DFT results

1. Si2H2Cl4 in P21/c, +1% uniaxial strain along [001]: rVV10 calculated energy band gap 4.41 eV
2. PbCd4Se5 in Imm2, -4.5% uniaxial strain along [001]: GGA-PBEsol cell volume per atom 29.8 Å3/atom
3. Pt3TeS3Se2 in P3m1, -1% biaxial strain in the (0001) plane: r²SCAN+D3(BJ) cell volume per atom 20.1 Å3/atom
4. LaMnNP in P4/nmm: LDA D(E) averaged from about 0.2 eV below to about 0.2 eV above E_F 0.561 states/eV per atom, spin polarization ratio near the Fermi energy 5.19 %, maximum spin magnetic moment on a single atom 0.398 Bohr magnetons
5. ScMn2Ga4 in I4/mmm: r²SCAN+SOC D(E) averaged from about 0.2 eV below to about 0.2 eV above E_F 0.562 states/eV per atom, maximum spin magnetic moment on a single atom 3.309 Bohr magnetons, highest atom-resolved orbital moment m_L in absolute value 0.007 Bohr magnetons
6. Ta2NbMo6 in C2/m: r²SCAN D_calc 11.65 g/cc, nearest-neighbor distance averaged over all atoms 2.742 Å, lattice parameter along the a axis 13.19 Å, lattice parameter b 4.506 Å, c-axis length 5.304 Å, interaxial angle β in the conventional cell 111.2 deg
7. Ca2CdTe3 in Immm: GGA-PBEsol (remark: without LO-TO splitting) highest-frequency Γ mode without LO–TO splitting 183 1/cm
8. BaDyO6I in P312: SevenNet-0 (machine-learned potential) formation energy -2.00 eV atom⁻¹